First-principles data

When Cu(111) [Fm3̄m] grown on TaNi₃(100) [Pmmn] is calculated with r2SCAN+rVV10, the work per unit area to separate the interface into two free surfaces is 4.38 J/m^2, the minimum interfacial distance is 2.50 angstrom and the contact potential difference is -0.0816 eV.
When P-4m2 Ga2AsP(112) [zincblende (110)] on Immm Sr2PdO3(001) is calculated with r2SCAN+rVV10, the work per unit area to separate the interface into two free surfaces is 0.595 J/m^2, the minimum interfacial distance is 1.88 angstrom and the interfacial dipole is 1.91 eV.
We ran r2SCAN+rVV10 with HSE06 band edges on the CdZnTe₂(100) [P4̄m2] [zincblende (110)]/MgF₂(110) [P4₂/mnm] heterojunction and found that its VBO (CdZnTe₂ relative to MgF₂) is 5.62 eV and its CBO (CdZnTe₂ relative to MgF₂) is -2.48 eV.
When Ta(110) [Im3̄m] deposited on BAs(110) [F4̄3m] is calculated with r2SCAN+rVV10 with HSE06 band edges (remark: this method failed a lab check: a barrier's change between two metals on one substrate), the n-type Schottky barrier height is 0.979 eV and the p-type Schottky barrier height is 0.775 eV.
When a bilayer with HfSe₃ on top of SnSe₂ is calculated with r2SCAN+rVV10 with HSE06 band edges (remark: this method failed a lab check: barrier for holes), the VBO (SnSe₂ relative to HfSe₃) is -0.766 eV.
When a bilayer with WTeSe on top of GaSe is calculated with r2SCAN+rVV10 with HSE06 band edges (remark: this method failed a lab check: barrier for holes), the VBO (GaSe relative to WTeSe) is -0.923 eV.
When Al(100) [Fm3̄m] grown on CuGaTe₂(103) [I4̄2d], coincidence cell 3 is calculated with r2SCAN+rVV10, the minimum interfacial distance is 2.47 angstrom and the interfacial dipole is -0.194 eV.
When P63/mmc AgCoO2(0001) on R-3c Al2O3(0001) is calculated with r2SCAN+rVV10 with HSE06 band edges, the VBO (AgCoO₂ relative to Al₂O₃) is 2.75 eV and the CBO (AgCoO₂ relative to Al₂O₃) is -2.66 eV.
When the BaGeO₃(001) [P2₁2₁2₁]/CdSe(110) [F4̄3m] heterojunction is calculated with r2SCAN+rVV10 with HSE06 band edges, the VBO (BaGeO₃ relative to CdSe) is -1.71 eV and the CBO (BaGeO₃ relative to CdSe) is 2.41 eV.
When a bilayer with PdSe₂ on top of MoSSe is calculated with r2SCAN+rVV10 with HSE06 band edges, the CBO (PdSe₂ relative to MoSSe) is -0.0487 eV.
When Fm-3m Au(111) on Immm CsS(011) is calculated with r2SCAN+rVV10 with HSE06 band edges (remark: this method failed a lab check: a barrier's change between two metals on one substrate), the n-type Schottky barrier height is 2.26 eV and the p-type Schottky barrier height is 0.441 eV.
When the ZnSe(111)A [F4̄3m]/Pr₂O₂Se(0001) [P3̄m1] heterojunction is calculated with r2SCAN+rVV10 with HSE06 band edges (remark: 4f levels left out), the VBO (ZnSe relative to Pr₂O₂Se) is 0.362 eV and the CBO (ZnSe relative to Pr₂O₂Se) is -0.299 eV.
We ran r2SCAN+rVV10 with HSE06 band edges on TiN(100) [Fm3̄m] deposited on CaF₂(110) [Fm3̄m] (remark: this method failed a lab check: a barrier's change between two metals on one substrate) and found that its n-type Schottky barrier height is 2.26 eV and its p-type Schottky barrier height is 7.23 eV.
We ran r2SCAN+rVV10 on monoclinic Sc₂ZrTe₄ (scandium zirconium telluride) (C2/m, #12) and found that its magnetization M is 0.00 μ_B/atom.
When Fm-3m RbF(100) on Fm-3m TbN(100) is calculated with r2SCAN+rVV10 with HSE06 band edges (remark: 4f levels left out), the VBO (RbF relative to TbN) is -5.59 eV and the CBO (RbF relative to TbN) is 1.42 eV.
When Co(0001) [P6₃/mmc] grown on CaO₂H₂(0001) [P3̄m1] is calculated with r2SCAN+rVV10 (remark: this method failed a lab check: work of separation), the work per unit area to separate the interface into two free surfaces is 0.415 J/m^2.
When the BaBiO₃(111) [C2/m]/CsGeI₃(112̄0) [R3m] heterojunction is calculated with r2SCAN+rVV10 with HSE06 band edges, the VBO (BaBiO₃ relative to CsGeI₃) is -1.35 eV and the CBO (BaBiO₃ relative to CsGeI₃) is -1.83 eV.
When AuZn(110) [Pm3̄m] deposited on YFeO₃(100) [Pnma] is calculated with r2SCAN+rVV10 with HSE06 band edges (remark: this method failed a lab check: a barrier's change between two metals on one substrate), the n-type Schottky barrier height is 0.914 eV and the p-type Schottky barrier height is 2.72 eV.
When Au(100) [Fm3̄m] grown on CuNbO₃(111) [C2/m], coincidence cell 3 is calculated with r2SCAN+rVV10, the minimum interfacial distance is 2.23 angstrom and the interfacial dipole is -0.277 eV.
We ran r2SCAN+rVV10 on Nb₂O₅(100) [C2/c] grown on BiGaO₃(010) [Pcca] and found that its work per unit area to separate the interface into two free surfaces is 0.356 J/m^2, its minimum interfacial distance is 2.77 angstrom and its interfacial dipole is 0.159 eV.
When hexagonal LaTiGe₃ (lanthanum titanium germanide) (P6₃/mmc, #194) is calculated with r²SCAN, the work of adhesion W_ad on Ru(0001) (r2SCAN) is 2.69 J/m^2 and the W_ad/W_coh with Ru(0001) (r2SCAN) is 0.477.
When Si(001) contacted by Er₅Si₃ is calculated with r²SCAN, the interfacial energy is 0.708 J/m^2.
We ran r2SCAN+rVV10 on LuIr₂(100) [Fd3̄m] grown on ZrN(100) [Fm3̄m] and found that its work per unit area to separate the interface into two free surfaces is 2.83 J/m^2, its minimum interfacial distance is 2.10 angstrom and its contact potential difference is 2.81 eV.
When Zn0.375Cd0.625Se/Cd0.4375Mg0.5625S0.4375Se0.5625 on InP(001) is calculated with HSE06 + SOC, the CBO (Cd₀.₄₃₇₅Mg₀.₅₆₂₅S₀.₄₃₇₅Se₀.₅₆₂₅ relative to Zn₀.₃₇₅Cd₀.₆₂₅Se) is 0.453 eV, the VBO (Zn₀.₃₇₅Cd₀.₆₂₅Se relative to Cd₀.₄₃₇₅Mg₀.₅₆₂₅S₀.₄₃₇₅Se₀.₅₆₂₅) is 0.663 eV, the computed band gap of Zn₀.₃₇₅Cd₀.₆₂₅Se is 1.62 eV and the computed band gap of Cd₀.₄₃₇₅Mg₀.₅₆₂₅S₀.₄₃₇₅Se₀.₅₆₂₅ is 2.73 eV.
We ran r2SCAN+rVV10 on Fm-3m Al(100) on F-43m TaRuSb(110), fit 2 and found that its minimum interfacial distance is 2.54 angstrom and its interfacial dipole is 0.504 eV.
When a (112̄0)-oriented hexagonal intermetallic MnFeGa surface (P6₃/mmc, #194) is calculated with r²SCAN, the specific surface energy is 1.66 J/m^2.
When MgB₂(0001) [P6/mmm] deposited on InSe(0001) [P6̄m2] is calculated with r2SCAN+rVV10 with HSE06 band edges (remark: this method failed a lab check: a barrier's change between two metals on one substrate), the n-type Schottky barrier height is 0.841 eV and the p-type Schottky barrier height is 0.260 eV.
We ran r2SCAN+rVV10 with HSE06 band edges on a bilayer with MoSSe on top of InSe (remark: this method failed a lab check: barrier for holes) and found that its VBO (InSe relative to MoSSe) is -0.857 eV.
We ran r2SCAN+rVV10 with HSE06 band edges on the GaF₃(101̄4) [R3̄c]/BaSnO₃(110) [Pm3̄m] heterojunction and found that its VBO (GaF₃ relative to BaSnO₃) is -3.40 eV and its CBO (GaF₃ relative to BaSnO₃) is 1.78 eV.
When Ta₂N(101̄0) [P3̄1m] grown on Y₂Ti₂O₇(100) [Fd3̄m] is calculated with r2SCAN+rVV10 (remark: this method failed a lab check: work of separation), the work per unit area to separate the interface into two free surfaces is 2.16 J/m^2.
When the (023) face of orthorhombic Hf₃NiC (hafnium nickel carbide) (Cmcm, #63) (no spin) is calculated with r²SCAN, the specific surface energy is 2.29 J/m^2.
When the YCuO₂(112̄2) [P6₃/mmc]/Rh₂S₃(100) [Pbcn] heterojunction is calculated with r2SCAN+rVV10 with HSE06 band edges, the VBO (YCuO₂ relative to Rh₂S₃) is -0.728 eV and the CBO (YCuO₂ relative to Rh₂S₃) is 2.06 eV.